Simulation summary

1. InGaZnO4 quenched into the amorphous state at 3 K ps⁻¹, O atom (of a hydroxyl; neighbours Zn at 1.93 Å (which has 4 O), Zn at 2.04 Å (4 O), In at 2.23 Å (6 O); H at 0.999 Å; 1.0 Å from the defect) at interstitial H (charge -1; as a hydroxyl; nearest metals Ga at 2.3 Å, Zn at 2.5 Å, Zn at 2.6 Å, In at 3.0 Å and Zn at 3.1 Å): r2SCAN ΔSCF (remark: a learned potential made the glass; it may ionize in a larger cell; metals trap two of the electrons, and in HSE06 such forms are almost never as stable as charge +1; without the cell's charged background, about 0.2 eV higher per unit of positive charge) core-level O 1s binding-energy shift (relative to its element's mean in the defect-free film) 0.77 eV
2. SiO2/Si0.75Ge0.25(110) strained to Si, O atom (bonded to 2 Si at 1.62 to 1.63 Å with an angle of 131°; 5.9 Å into the amorphous SiO2 from the interface) in a stack: r2SCAN ΔSCF on HSE06 geometries (remark: atoms' shifts narrowly missed their lab check; one small model of the interface) core-level O 1s binding-energy shift (relative to the mean line inside the amorphous SiO2) 0.06 eV
3. amorphous SiO2 with 4.1 OH per nm², O atom (in C4H11O3Si; bonded to H and Si; donating an H bond to O) of the adsorbed product of the step O-Si(OEt)3* + H2O → O-Si(OH)(OEt)2* + EtOH (earlier: Si(OEt)4 binds at O-H and loses OEt as EtOH), coverage 0.69 per nm²: PBEsol ΔSCF on r2SCAN+rVV10 geometries (remark: not checked against measurements; one small patch, and a learned potential made the glass; the surface is metastable, as it has a lower form; the product may have lower forms) core-level O 1s binding-energy shift (relative to O bonded to 2 H in gaseous H2O) -1.97 eV
4. hydroxylated (0001) slab of hexagonal La2O3 (OH coverage: 10.0 nm⁻²), surface O atom (bonded to 4 La; 3.4 Å below the adsorbate-free surface's top heavy atom) beside the adsorbed product of the step O-H* + MoO2Cl2 → O-MoO2Cl* + HCl, at a coverage of 0.83/nm²: PBEsol ΔSCF on r2SCAN+rVV10 geometries (remark: its lab check passed, but had no case like this; one of several forms of this termination; the surface is metastable, as it has a lower form; the substrate's O line converged slowly; the product may have lower forms; a little less sure, as it converged slowly) core-level O 1s binding-energy shift (relative to the substrate's own line) -0.57 eV
5. model 2 of the SiO2/Si(001) interface, O atom (bonded to 2 Si at 1.59 to 1.84 Å with an angle of 90°; 0.0 Å from the defect's centre; 2.6 Å into the amorphous SiO2 from the interface) at an O dangling bond (backed by one Si) (charge -1; 2.6 Å into the amorphous SiO2 from the interface) in a stack: PBEsol ΔSCF on HSE06 geometries (remark: atoms' shifts narrowly missed their lab check; one small model of the interface) core-level O 1s binding-energy shift (relative to the mean line inside the amorphous SiO2 without the defect) -3.07 eV, initial-state part of the O 1s shift (relative to the mean line inside the amorphous SiO2 without the defect) -2.61 eV, final-state (screening) part of the O 1s shift (relative to the mean line inside the amorphous SiO2 without the defect) -0.46 eV
6. 2H-MoS2 [P63/mmc], hydrogen at an interstitial site neighboring substitutional oxygen on the sulfur site, 2H polytype, at the measured lattice, charge +1, atom: O with 1 H at 0.98 Å, 3 Mo at 2.17 Å and 1 S at 2.76 Å, part of the defect: PBEsol ΔSCF on r2SCAN geometries (remark: such values missed their lab check) core-level O 1s binding-energy shift (relative to O on S's site at charge 0) 2.70 eV
7. quartz-type GeO2, germanium vacancy, charge -4, atom: O with 2 Ge at 1.75 to 1.92 Å, part of the defect: PBEsol ΔSCF on r2SCAN geometries (remark: such values missed their lab check; an unsure alignment) core-level O 1s binding-energy shift (relative to the perfect crystal) -3.31 eV
8. clean Si(100)-p(2×2) with buckled dimers, O atom (in C3H9OSi; bonded to Si, and to Si of the surface) of reacted SiMe3(OMe) (split into C3H9OSi (on Si) and CH3 (on Si)), at a coverage of 0.85/nm²: PBEsol ΔSCF on r2SCAN+rVV10 geometries (remark: not checked against measurements; other products may be lower) core-level O 1s binding-energy shift (relative to O bonded to C and Si in gaseous SiMe3(OMe)) -1.32 eV
9. monoclinic ZrO2 [P21/c], Si on Zr's site, charge 0, atom: O with 1 Si at 1.64 Å and 2 Zr at 2.18 to 2.23 Å, 1.6 Å from the defect: r2SCAN ΔSCF (remark: such values missed their lab check) core-level O 1s binding-energy shift (relative to the same site in the perfect crystal) 1.06 eV, core-level O 1s binding-energy shift (relative to the mean over O's sites in the perfect crystal) 0.84 eV, initial-state part of the O 1s shift (relative to the same site in the perfect crystal) 0.49 eV, final-state (screening) part of the O 1s shift (relative to the same site in the perfect crystal) 0.57 eV
10. monoclinic HfO2(001) sandwiched between TaN(001) electrodes, O atom (bonded to 3 Hf at 2.11 to 2.53 Å and 1 Ta at 2.23 Å; 2.2 Å into the monoclinic HfO2(001) from the electrode's outer plane) in a stack: LAK ΔSCF on r2SCAN geometries (remark: atoms' shifts narrowly missed their lab check; one small model of the interface; the stack has a lower, rebuilt form; the shift's zero is unsure by a few tenths of an eV) core-level O 1s binding-energy shift (relative to the mean line 3 to 5.5 Å from the metal in the monoclinic HfO2(001)) 0.29 eV
11. monoclinic HfO2 [P21/c], substitutional ruthenium on the hafnium site, charge -2, atom: O with 3 Hf at 2.11 to 2.20 Å and 1 Ru at 2.34 Å, 2.3 Å from the defect: r2SCAN ΔSCF (remark: such values missed their lab check) core-level O 1s binding-energy shift (relative to the same site in the perfect crystal) -0.93 eV, core-level O 1s binding-energy shift (relative to the mean over O's sites in the perfect crystal) -0.68 eV, initial-state part of the O 1s shift (relative to the same site in the perfect crystal) -0.72 eV, final-state (screening) part of the O 1s shift (relative to the same site in the perfect crystal) -0.21 eV
12. clean (0001) surface of cobalt, O atom (bonded to C, and to 2 Co of the surface) of intact adsorbed acetic acid, at a coverage of 1.19/nm²: PBEsol ΔSCF on r2SCAN+rVV10 geometries (remark: not checked against measurements) core-level O 1s binding-energy shift (relative to O bonded to C in gaseous AcOH, after adding the adsorbate-free surface's work function) -0.36 eV
13. gallium zinc oxide (amorphous, 1 Ga per 1 Zn), O atom (of those within 4 Å) whose 1s level changes most at an O vacancy holding one H (charge -1; with two electrons trapped on metals): HSE06 ΔSCF on r2SCAN geometries (remark: not checked against measurements; a learned potential made the glass; without the cell's charged background, about 0.2 eV higher per unit of positive charge; most sites are probably less stable than at charge +1) core-level O 1s binding-energy shift (relative to its element's mean in the defect-free film, mean over 6 sites) -0.55 eV, core-level O 1s binding-energy shift (relative to its element's mean in the defect-free film, lowest of 6 sites) -1.26 eV, core-level O 1s binding-energy shift (relative to its element's mean in the defect-free film, highest of 6 sites) 0.34 eV
14. pristine rutile TiO2(110), O atom (in ClMoO2; bonded to Mo, and to Ti of the surface) of the adsorbed product of the step MoO2Cl2 → MoO2Cl* + Cl*, at a coverage of 0.87/nm²: HSE06 ΔSCF on r2SCAN+rVV10 geometries (remark: not checked against measurements; the product may have lower forms) core-level O 1s binding-energy shift (relative to O bonded to Mo in gaseous MoO2Cl2) -2.07 eV
15. amorphous 4:2:3 indium-gallium-zinc oxide, O atom (neighbours Ga at 1.94 Å (which has 4 O), In at 2.14 Å (5 O), In at 2.16 Å (6 O), In at 2.25 Å (6 O); 3.78 Å from the defect) at interstitial H (charge -1; as H on metal; nearest metals In at 1.9 Å, Ga at 2.0 Å, Ga at 2.1 Å, Ga at 2.8 Å and Zn at 3.4 Å): LAK ΔSCF on r2SCAN geometries (remark: not checked against measurements; a learned potential made the glass; usually not the lowest form at this charge; without the cell's charged background, about 0.2 eV higher per unit of positive charge) core-level O 1s binding-energy shift (relative to its element's mean in the defect-free film) -0.36 eV
16. amorphous In-Ga oxide (In:Ga = 1:1), O atom (neighbours Ga at 1.89 Å (which has 4 O), Ga at 2.09 Å (5 O), In at 2.16 Å (6 O), In at 2.21 Å (5 O)), defect-free, quenched sample 3: HSE06 ΔSCF on r2SCAN geometries (remark: not checked against measurements; a learned potential made the glass) core-level O 1s binding-energy shift (relative to its element's mean in the defect-free film) 0.42 eV
17. amorphous Al2O3 film on amorphous InGaZnO4, O atom (bonded to 1 H at 1.00 Å, 1 Sn at 1.97 Å and 1 Zn at 2.03 Å; bonded to the added H and Sn; 0.6 Å into the amorphous InGaZnO4 from the interface) at Sn on Ga's site with added H (charge +2; 0.5 Å into the amorphous InGaZnO4 from the interface) in a stack: r2SCAN ΔSCF on HSE06 geometries (remark: atoms' shifts narrowly missed their lab check; one small model of the interface; includes a wider rearrangement of the stack; atoms move off their sites) core-level O 1s binding-energy shift (relative to the same atom without the defect) 1.34 eV
18. amorphous 1:4:1 indium-gallium-zinc oxide, O atom (neighbours Ga at 1.86 Å (which has 5 O), Ga at 1.93 Å (4 O), Ga at 1.99 Å (4 O), Zn at 2.38 Å (5 O); 2.2 Å from the defect) at an O vacancy holding one H (charge +1; as H on metal; the missing O was bonded to 3 Ga; nearest metals Ga at 1.8 Å, Ga at 2.0 Å, Ga at 2.2 Å, Ga at 3.1 Å and Zn at 3.1 Å): HSE06 ΔSCF on r2SCAN geometries (remark: not checked against measurements; a learned potential made the glass; without the cell's charged background, about 0.2 eV higher per unit of positive charge) core-level O 1s binding-energy shift (relative to its element's mean in the defect-free film) 1.04 eV
19. clean (110) surface of molybdenum, O atom (in C6H5CoO; bonded to C, and to 2 Mo of the surface) of the adsorbed product of the step CoCp(CO)2 → Co(C5H5)(CO)* + CO*, at a coverage of 0.89/nm²: RPBE ΔSCF on r2SCAN+rVV10 geometries (remark: not checked against measurements; the product may have lower forms) core-level O 1s binding-energy shift (relative to O bonded to C in gaseous CoCp(CO)2, after adding the adsorbate-free surface's work function) -3.22 eV
20. indium gallium oxide (amorphous, 1 In per 2 Ga), O atom (of a hydroxyl; neighbours In at 2.10 Å (which has 5 O), In at 2.15 Å (6 O); H at 0.979 Å; 0.98 Å from the defect) at interstitial H (charge -1; as a hydroxyl; nearest metals Ga at 2.5 Å, In at 2.6 Å, Ga at 2.7 Å, In at 2.7 Å and In at 3.5 Å): HSE06 ΔSCF on r2SCAN geometries (remark: a learned potential made the glass; metals trap two of the electrons, and in HSE06 such forms are almost never as stable as charge +1; includes a lasting rearrangement of the glass; without the cell's charged background, about 0.2 eV higher per unit of positive charge) core-level O 1s binding-energy shift (relative to its element's mean in the defect-free film) 0.36 eV
21. TiN(001)/a-SiO2/TiN(001) stack with 1.7 extra O atoms per nm², O atom (bonded to 1 Si at 1.63 Å and 1 Ti at 1.89 Å with an angle of 103°; 3.0 Å from the defect's centre; 2.1 Å into the amorphous SiO2 from the electrode's outer plane) at C on O's site (2.7 Å into the amorphous SiO2 from the electrode's outer plane) in a stack: LAK ΔSCF on r2SCAN geometries (remark: atoms' shifts narrowly missed their lab check; one small model of the interface; atoms move off their sites; the shift's zero is unsure by a few tenths of an eV) core-level O 1s binding-energy shift (relative to the mean line 3 to 5.5 Å from the metal in the amorphous SiO2 without the defect) -2.42 eV
22. pristine AlN(10-10), O atom (bonded to C, and to Al of the surface; one of 2 alike) of intact adsorbed CO2, at a coverage of 1.08/nm²: PBEsol ΔSCF on r2SCAN+rVV10 geometries (remark: not checked against measurements) core-level O 1s binding-energy shift (relative to O bonded to C in gaseous CO2) -4.26 eV
23. amorphous In-Ga-Zn oxide (In:Ga:Zn = 1:3:6), O atom (neighbours Zn at 1.85 Å (which has 3 O), Zn at 1.90 Å (4 O), Zn at 1.94 Å (4 O); 2.81 Å from the defect) at an O vacancy (charge 0; the missing O was bonded to 1 In, 1 Ga and 1 Zn; nearest metals Ga at 1.7 Å, In at 1.8 Å, Zn at 2.5 Å, Zn at 3.3 Å and Zn at 3.5 Å): HSE06 ΔSCF on r2SCAN geometries (remark: not checked against measurements; a learned potential made the glass) core-level O 1s binding-energy shift (relative to its element's mean in the defect-free film) -0.33 eV
24. amorphous HfO2 film on amorphous Al2O3, O atom (bonded to 1 Al at 1.75 Å and 2 Hf at 2.08 to 2.13 Å; 2.1 Å from the defect's centre; 0.6 Å into the amorphous Al2O3 from the interface) at an O vacancy (charge +2; 1.9 Å into the amorphous Al2O3 from the interface) in a stack: PBEsol ΔSCF on HSE06 geometries (remark: atoms' shifts narrowly missed their lab check; one small model of the interface; includes a wider rearrangement of the stack) core-level O 1s binding-energy shift (relative to the same atom without the defect) 0.29 eV, initial-state part of the O 1s shift (relative to the same atom without the defect) 0.32 eV, final-state (screening) part of the O 1s shift (relative to the same atom without the defect) -0.03 eV
25. gallium zinc oxide (amorphous, 5 Ga per 1 Zn), O atom (neighbours Ga at 1.82 Å (which has 5 O), Ga at 1.83 Å (5 O), Zn at 1.97 Å (4 O); 2.44 Å from the defect) at an O vacancy holding two H (charge 0; as two H on metals; the missing O was bonded to 2 Ga and 2 Zn; nearest metals Zn at 1.8 Å, Ga at 2.0 Å, Ga at 2.1 Å, Zn at 2.3 Å and Ga at 3.3 Å): r2SCAN ΔSCF (remark: not checked against measurements; a learned potential made the glass) core-level O 1s binding-energy shift (relative to its element's mean in the defect-free film) -0.45 eV
26. amorphous In-Ga-Zn oxide (In:Ga:Zn = 2:1:1), O atom (neighbours Ga at 1.88 Å (which has 3 O), Ga at 2.03 Å (5 O), Zn at 2.18 Å (3 O), In at 2.23 Å (5 O); 2.46 Å from the defect) at an O vacancy holding one H (charge -1; as H on metal; the missing O was bonded to 2 Ga and 1 Zn; nearest metals Ga at 1.7 Å, Ga at 1.9 Å, Zn at 2.4 Å, Ga at 2.6 Å and Ga at 3.7 Å): r2SCAN ΔSCF (remark: not checked against measurements; a learned potential made the glass; the structure isn't a minimum in HSE06; metals trap two of the electrons, and in HSE06 such forms are almost never as stable as charge +1; without the cell's charged background, about 0.2 eV higher per unit of positive charge) core-level O 1s binding-energy shift (relative to its element's mean in the defect-free film) 0.60 eV
27. amorphous 3:1:2 indium-gallium-zinc oxide, O atom (neighbours Ga at 1.82 Å (which has 4 O), In at 2.11 Å (5 O), Zn at 2.18 Å (4 O), In at 2.22 Å (6 O); 1.58 Å from the defect) at an O vacancy (charge +2; the missing O was bonded to 1 In, 2 Ga and 1 Zn; nearest metals Zn at 2.0 Å, In at 2.1 Å, Ga at 2.2 Å, Ga at 2.3 Å and In at 3.7 Å): LAK ΔSCF on r2SCAN geometries (remark: not checked against measurements; a learned potential made the glass; includes a lasting rearrangement of the glass; without the cell's charged background, about 0.2 eV higher per unit of positive charge) core-level O 1s binding-energy shift (relative to its element's mean in the defect-free film) 0.68 eV
28. amorphous 3:1:1 indium-gallium-zinc oxide, O atom (of a hydroxyl; neighbours In at 2.07 Å (which has 5 O), In at 2.26 Å (7 O); H at 0.983 Å; 0.98 Å from the defect) at interstitial H (charge -1; as a hydroxyl; nearest metals In at 2.4 Å, In at 2.5 Å, In at 2.9 Å, Ga at 2.9 Å and Ga at 3.3 Å): r2SCAN ΔSCF (remark: a learned potential made the glass; metals trap two of the electrons, and in HSE06 such forms are almost never as stable as charge +1; without the cell's charged background, about 0.2 eV higher per unit of positive charge) core-level O 1s binding-energy shift (relative to its element's mean in the defect-free film) 0.50 eV
29. bixbyite In2O3 [Ia-3], Cd on In's site, charge -1, on the In site with 6 O at 2.13 to 2.23 Å, atom: O with 3 In at 2.11 to 2.17 Å and 1 Cd at 2.35 Å, 2.3 Å from the defect: PBEsol ΔSCF on r2SCAN geometries (remark: such values missed their lab check) core-level O 1s binding-energy shift (relative to the perfect crystal) -0.62 eV
30. amorphous Al2O3 with a surface OH density of 7.2 nm⁻², O atom (bonded to C, and to Al of the surface) of intact adsorbed benzaldehyde, at a coverage of 0.90/nm²: PBEsol ΔSCF on r2SCAN+rVV10 geometries (remark: not checked against measurements; one small patch, and a learned potential made the glass; the surface is metastable, as it has a lower form; less sure, as electrons probably drifted into a level that the hole pulls down) core-level O 1s binding-energy shift (relative to O bonded to C in gaseous benzaldehyde) 0.43 eV
31. indium zinc oxide (amorphous, 5 In per 1 Zn), O atom (neighbours In at 2.11 Å (which has 5 O), In at 2.13 Å (6 O), In at 2.30 Å (5 O), In at 2.38 Å (6 O); 1.7 Å from the defect) at an O vacancy (charge +2; the missing O was bonded to 3 In; nearest metals In at 2.0 Å, In at 2.3 Å, In at 2.7 Å, In at 3.2 Å and In at 3.3 Å): LAK ΔSCF on r2SCAN geometries (remark: not checked against measurements; a learned potential made the glass; without the cell's charged background, about 0.2 eV higher per unit of positive charge) core-level O 1s binding-energy shift (relative to its element's mean in the defect-free film) 0.65 eV